First-principles data

(01-12) facet of InF3, ligand transfer F* + AlCl(CH3)2 → CH3* + AlFCl(CH3), which hands CH3 to a top In atom (originally bonded to 6 F), 1.17 nm² slab cell by ωB97M-V//r2SCAN+rVV10 (remark: r2SCAN+rVV10 missed its lab check on barriers; a more strongly bound state lies off this path) → effective activation energy Ea,eff (largest uphill climb from any state to a later one, desorption included) 1.78 eV
fluorinated wurtzite ZnO(10-10), with 11.9 F per nm², ligand transfer F* + B(CH3)3 → CH3* + BF(CH3)2, which hands CH3 to a top Zn atom (originally bonded to 4 F and 1 O), 1.34 nm² cell by HSE06-D3(BJ)//r2SCAN+rVV10 (remark: r2SCAN+rVV10 missed its lab check on barriers; a more strongly bound state lies off this path; the surface is metastable, as it has a lower form) → effective activation energy Ea,eff (largest uphill climb from any state to a later one, desorption included) 0.64 eV
GaF3(01-12) with one added GaF3 unit, ligand transfer F* + SiCl4 → Cl* + SiFCl3, which hands Cl to the added Ga atom (originally bonded to 6 F), 2.01 nm² slab cell by RPBE//r2SCAN+rVV10 (remark: r2SCAN+rVV10 missed its lab check on barriers; includes a rearrangement after desorption; the barrier may be largely the molecule's release from another site) → effective activation energy Ea,eff (largest uphill climb from any state to a later one, desorption included) 1.31 eV
(01-12) surface of α-AlF3 at its pentacoordinate site, ligand transfer F* + SiCl(CH3)3 → Cl* + SiF(CH3)3, which hands Cl to a top Al atom (originally bonded to 5 F), 1.92 nm² slab cell by ωB97M-V//r2SCAN+rVV10 (remark: r2SCAN+rVV10 missed its lab check on barriers; a more strongly bound state lies off this path; the ligand ends on another atom) → effective activation energy Ea,eff (largest uphill climb from any state to a later one, desorption included) 1.14 eV
(0001) facet of LaF3, ligand transfer F* + AlCl(CH3)2 → Cl* + AlF(CH3)2, which hands Cl to a top La atom (originally bonded to 9 F; already with 2 Cl in place of as many F), 1.33 nm² slab cell by RPBE//r2SCAN+rVV10 (remark: r2SCAN+rVV10 missed its lab check on barriers; a higher saddle may lie on the way; a lower path may exist; a more strongly bound state lies off this path; the saddle may be that of another motion) → effective activation energy Ea,eff (largest uphill climb from any state to a later one, desorption included) 0.65 eV
(100) facet of LiF, ligand transfer F* + SiI4 → I* + SiFI3, which hands I to a top Li atom (originally bonded to 5 F), 1.18 nm² slab cell by HSE06-D3(BJ)//r2SCAN+rVV10 (remark: r2SCAN+rVV10 missed its lab check on barriers; the product has a lower form) → effective activation energy Ea,eff (largest uphill climb from any state to a later one, desorption included) 2.04 eV
inward hopping of F at the Si termination of ZrSi2(021), axes c < a < b, the most weakly bound atom of an adsorbed layer of 9.8 F atoms/nm² (6 per cell), with the others left on the surface, from its most stable site up to 2.58 Å deep to that 2.58 to 5.16 Å deep by BEEF-vdW on rescaled rev-vdW-DF2 geometries (remark: not checked against measurements; metastable, as a structure with a displaced host atom lies lower; the saddle leads to a state with another adatom moved) → overall electronic energy barrier (w/o ZPVE) 0.70 eV
outward diffusion of O at the TiN(100) surface, O coverage 5.6 atoms/nm² (4 per cell), most weakly bound atom moving from its most stable subsurface site (depth ≤ 2.15 Å) to its most stable surface site, the rest staying adsorbed by rev-vdW-DF2 (remark: not checked against measurements; a host atom moved far off its site; a lower route may have been missed) → overall electronic energy barrier (w/o ZPVE) 0.30 eV, ZPE correction to the activation energy 0 eV, preexponential factor A at 300 °C 4.9e+12 s⁻¹